Simulation summary

crystal & symmetry & case & functional & calculated energy gap [eV] & lab value \\
\hline
VP2 & C2/m, No. 12 & - & r²SCAN+D3(BJ) & 0.00 & - \\
Al4NP2As & R3m & at 6 GPa & rev-vdW-DF2 & 0.00 & - \\
MnPt2Ni9 & P-3m1, No. 164 & - & SOGGA11 & 0.00 & - \\
Ca2ZrPbO6 & R3, No. 146 & - & HSEsol+SOC & 3.93 & - \\
ordered SnS0.4Te0.6 & Cm, No. 8 & - & r2SCAN meta-GGA & 0.33 & - \\
CaMg2PAs & Cm, No. 8 & - & DFT (PBEsol) & 1.21 & - \\
LuSc3S4F4 & I4mm, No. 107 & - & DFT (PBEsol) & 0.63 & - \\
Ga2Se3 & Cmc2_1, No. 36 & - & r²SCAN+D3(BJ) & 1.14 & Ga2Se3 (phase not stated): band gap = 2.0 eV \\
Zn2GaBiO6 & R3, No. 146 & - & HSE06 hybrid DFT & 2.02 & - \\
AuSH & P-1, No. 2 & - & HSE06+D3(BJ) & 0.99 & - \\
Ag2HgSiSSe3 & Cm, No. 8 & - & HSE06 hybrid DFT & 1.01 & - \\
YCuHfS4 & Imma, No. 74 & - & r2SCAN meta-GGA & 0.27 & - \\
Ba2SrWO6 & R-3, No. 148 & - & HSE06 hybrid DFT & 4.42 & - \\
MgScZr2 & Pmm2, No. 25 & - & SCAN & 0.00 & - \\
CsMgN3O6 & R3, No. 146 & - & r²SCAN0+SOC & 5.92 & - \\
MnTe & Cmc21 & +1.6% uniaxial strain along [100] & PBEsol+SOC & 1.08 & unstrained MnTe (P63/mmc): band gap = 1.3 eV (approximate) \\